crystal & symmetry & system & theory & remark & result \\
\hline
NbMo7 & R-3m & Nb-site Zr, 1 in every 4 substituted & HISS & - & near-Fermi-level density of states (DOS, window half-width ≈ 0.4 eV) 0.369 states/eV per atom \\
MnFe3Ni (110) surface & I4mm & 5.9 Å thick & DFT-PBEsol & doubtful & E_surf 2.56 J/m2 \\
Cu4In5Sn3 & I-42m & - & MACE-MPA-0 (machine-learned potential) & - & cell volume per atom 22.4 Å3/atom \\
ordered Zr0.4Ti0.6N (010) surface & Immm & 6.6 Å thick & HISS & - & calculated band gap 0.00 eV \\
Cu3AlTe4 & I-42m & neutral missing Al atom, supercell of 32 atoms & DFT (r2SCAN) & - & mean outward relaxation of the nearest neighbours around the defect -0.028 Å; maximum change in position of a host atom 0.058 Å \\
LaIrZn & P-62m & - & hybrid DFT (HSE06) & - & calculated band gap 0.00 eV \\
Hf3Ru3Ge2Si & P-62m & - & r2SCAN+SOC & - & cell volume per atom 15.9 Å3/atom \\
Mg2ZnCdTeSe3 & Cm & - & DFT-PBEsol & - & hole effective mass m_h* harmonically averaged over directions 0.393 m0 \\
RhSbS3 & - & Ir substituting for Rh in a sheet, 1 in 8 & optB86b-vdW & - & calculated largest eigenvalue gap in the neighborhood of the Fermi level 0.302 eV; calculated gap between the highest occupied and lowest unoccupied levels 0.302 eV \\
Ta3Mo & P4/nmm & neutral Ta vacancy (next to 4 Mo and 10 Ta), 32-atom cell & DFT (r2SCAN) & doubtful: the result may have an error that comes from the set-up or the analysis & mean outward relaxation of the nearest neighbours around the defect -0.024 Å \\
monoclinic lanthanum oxyorthosilicate & - & O-site Br (site 4 of 5), 1 in every 40 substituted & AM05 & - & cell spin magnetic moment 1 μ_B; largest on-site spin moment 0.309 μ_B \\
Hf2S3 (11-20) surface & R-3 & 9.1 Å thick & HISS & - & near-Fermi-level density of states (DOS, window half-width ≈ 0.2 eV) 0.242 states/eV per atom \\
Ti5VIr6 (001) surface & Immm & 18.2 Å thick & vdW-DF-cx & - & work function φ 4.05 eV \\
zirconium(IV) nitride (Zr3N4) & R-3m & (11-20) facet, 8.5 Å thick & DFT (r2SCAN) & - & valence band maximum below the vacuum level 3.38 eV \\
Zr3TiS8 & R-3m & sheet, 3 layers & r2SCAN+rVV10 & - & calculated band gap 0.88 eV \\
Zn8Se4Te3S & R3m & - & DFT (r2SCAN) & - & electron effective mass 0.13 m0 \\
Ca3Mg4 (110) surface & I4/mmm & 7.9 Å thick & DFT-PBEsol & - & E_surf 0.61 J/m2 \\
NbAu2 (10-10) surface & P6/mmm & 12.0 Å thick & r2SCAN+SOC & - & near-Fermi-level density of states (DOS, window half-width ≈ 0.2 eV) 0.766 states/eV per atom \\
NiBi4 & P4/nbm & - & PET-OMat-S (machine-learned potential) & - & cell volume per atom 27.4 Å3/atom \\
MgHfBi & - & (100) film, about 11 Å thick ({110} on the underlying tetragonal axes) & DFT (r2SCAN) & - & work function φ 3.98 eV \\
MgPt5P & P4/mmm & P-site C, 1 in every 4 substituted & hybrid DFT (HSE06) & - & near-Fermi-level density of states (DOS, window half-width ≈ 0.4 eV) 0.354 states/eV per atom \\
Pd3Ni4Ge4 & Imm2 & Ge-site Al (9-fold site), 1 in every 12 substituted & DFT (r2SCAN) & - & lattice parameter a 3.840 Å; cell parameter along the b axis 10.69 Å; c-axis length 7.171 Å; doped-site bond distance d_avg, averaged over the 9 nearest neighbours 2.535 Å; change in average atomic volume -0.346 % \\
Pd3B2 & R-3c & - & PET-OMAD-S (machine-learned potential) & - & cell volume per atom 11.6 Å3/atom \\
Fe8Si & I4/mmm & - & DFT-PBEsol & doubtful & near-Fermi-level density of states (DOS, window half-width ≈ 0.2 eV) 1.331 states/eV per atom; spin polarization near the Fermi level 4.78 %; largest on-site spin moment 0.900 μ_B \\
SrCaAuSi3 & Fmmm & neutral Sr-on-Ca antisite, 24-atom cell, from the pure elements & MS-B86bl & doubtful: it includes the strain energy of another functional's geometry & energy of formation 0.07 eV \\
Co2AlGe & P4/mmm & - & DFT (LDA) & - & near-Fermi-level density of states (DOS, window half-width ≈ 0.4 eV) 0.541 states/eV per atom \\
In5PAs2Sb2 & I-4m2 & - & DFT-PBEsol & - & wavenumber of the lowest-lying optical phonon at the Brillouin zone centre (negative if imaginary) 28.83 cm^-1 \\
Pb2SSe & Pm & Te substituting for S (site 1 of 3), 1 in 12 & DFT (r2SCAN) & - & substitution energy E_sub 0.45 eV \\
Y3ScC2Se2 & P3m1 & - & hybrid DFT (HSE06) & - & cell volume per atom 19.2 Å3/atom \\
YScAgHg3 & P1 & - & DFT (r2SCAN) & doubtful: the cells may differ in a second way, such as a distortion that only some of them made, so their differences needn't come from the stated change & near-Fermi-level density of states (DOS, window half-width ≈ 0.4 eV) 0.465 states/eV per atom \\
PtSe & P42/m & - & sX-LDA & - & calculated band gap 0.60 eV \\
Mg3Y3CuZn2 & P-62m & (10-10) surface, 12.8 Å film & AM05 & doubtful: it includes the strain energy of another functional's geometry & E_surf 1.49 J/m2 \\